Simulation summary

crystal, space group, system, method, remark, result
PbMgKCs, Ama2, -, DFT-HSE06, -, theoretical band gap 0.20 eV
Fe3In, P63/mmc, spins parallel, DFT (LDA), -, volume 12.9 Å³ per atom
CaCu3Si2, C2/m, -, SevenNet-0 (machine-learned potential), -, shear modulus (Hill average) 29.10 GPa; Young's modulus (Hill average) 78.32 GPa; energy relative to the P6/mmm structure -37.06 meV/atom; Poisson's ratio (Hill average) 0.346; longitudinal speed of sound in a polycrystal 4.936 km/s; transverse speed of sound in a polycrystal 2.397 km/s
Ni2Pt3Ir2, R3m, -, DFT-PBEsol, -, formation energy 0.02 eV per atom
TiMnIrNi, P42/mmc, -, DFT-PBEsol, doubtful: it relaxed to a cell whose proportions differ from the given one's by over 8%, bulk modulus 214 GPa
dipotassium hexafluorostannate, Fm-3m, using the Tl2SnF6 cell parameters, MS2, -, theoretical smallest direct gap 6.084 eV
Ir3SmB, Pm-3m, "(001)-plane biaxial strain: +1.5%, cell clamped out of plane", DFT-PBEsol, -, magnetic moment 1.01 μB per atom
Sn3Pd7, C2/m, "(001)-plane biaxial strain: +3%, cell clamped out of plane", HSE03, -, theoretical band gap 0.00 eV
MoNb4Si3, I4/mcm, -, DFT-PBEsol, -, volume 15.3 Å³ per atom
La2MoO6, I-42m, -, WC, -, formation energy -3.04 eV per atom
ordered Mg0.5Zn0.5S, P3m1, -, DFT-PBEsol, -, lattice constant a 3.893 Å; lattice constant c 6.364 Å; density 3.058 g/cm³; mean distance to the nearest neighbour 2.353 Å
NdSb2O4Cl, P4/mmm, -, MACE-MPA-0 (machine-learned potential), -, formation energy -2.11 eV per atom
Al2Co3Pt3, Pmmm, -, DFT-PBEsol, -, formation energy -0.47 eV per atom
Pd2Nb5, I4/mmm, -, DFT-PBEsol, -, lowest optical phonon at the zone centre (negative if imaginary) 64.12 cm⁻¹
Pb6SSe4Te, P3m1, ε_biax = -1.2% in the (0001) plane, DFT-HSE06, -, theoretical band gap 0.64 eV
GaCr3N, Cmcm, using the Ti3GaN cell parameters, HSE12s, -, magnetic moment 2.19 μB per atom